First-principles data

* Al2ZrO5 (Cmcm): HSE06 crystallographic density D_x 4.208 g/cm³, average distance from each atom to its closest neighbor 1.880 angstrom, lattice parameter a 3.631 angstrom, cell parameter along the b axis 9.518 angstrom, unit-cell parameter c 10.29 angstrom, avg. distance from Zr to its 6 NNs 2.090 angstrom
* K3Na2I5 (Immm), (010) surface, 3.4 Å film: GAM VBM depth below vacuum 5.52 eV
* SnSi5Ge6 (P2), Sb-on-Ge substitution (next to 3 Si and 1 Sn), 1 in 12: SCAN calculated widest band gap in the vicinity of the Fermi level 0.625 eV, calculated HOMO-LUMO gap 0.000 eV
* SrTa4O11 (P6_322), Nb-on-Ta substitution (site 2 of 2), 1 in 8: PBEsol+DMFT max. long-lived d moment (PM state) 0.000 μ_B, largest instantaneous d-shell moment m_inst 1.349 μ_B
* Pt3Cu (R-3m), (11-20) surface, 8.2 Å film: r2SCAN+SOC (remark: doubtful: it includes the strain energy of another functional's geometry) surface energy γ 2.16 J m⁻²
* Sr2Au2Al (Fdd2), (100) surface, 8.1 Å film: HSEsol calculated energy band gap 0.00 eV
* La2AuCu2 (P4/mbm), neutral Cu self-interstitial, 30-atom cell, from the pure elements: PET-OMat-S (machine-learned potential) formation energy 0.82 eV
* ZrTiN2 (I41/amd), neutral N vacancy, 32-atom cell: r2SCAN density of states within about 0.4 eV of the Fermi energy 0.417 states/eV per atom
* Pt3In (P6_3/mmc), (0001) surface, 6.9 Å film: LDA (remark: doubtful) density of states within about 0.2 eV of the Fermi energy 1.153 states/eV per atom
* CuAgRhI6 (R3): HSE06+D3(BJ) density of states within about 0.4 eV of the Fermi energy 0.720 states/eV per atom
* SrRuFeGe2 (I-4m2), neutral Sr vacancy, 25-atom cell: HSE06 density of states within about 0.4 eV of the Fermi energy 0.291 states/eV per atom, DOS spin polarization near E_F 6.90 %, net spin magnetic moment per cell 12.93 μ_B, maximum local spin moment 3.051 μ_B
* PtSn4 (P4/nbm), (100) surface, 9.7 Å film: PET-OMAD-S (machine-learned potential) surface energy γ 0.84 J m⁻²
* Na2MnGeO4 (Pc), Fe substituting for Mn, 1 in 4: r2SCAN net spin magnetic moment per cell 19.07 μ_B, maximum local spin moment 4.177 μ_B
* MnS2 (P-3m1), sheet, 1 layer: HSE06 maximum local spin moment 3.420 μ_B
* ScAu (Pm-3m), (110) surface, 19.0 Å film: HSE06 calculated energy band gap 0.00 eV [experiment: bulk ScAu (CsCl type, Pm-3m): band gap = 0 eV (a metal, no gap)]
* Ga3NAsSb (Imm2): SCAN+rVV10 calculated energy band gap 0.00 eV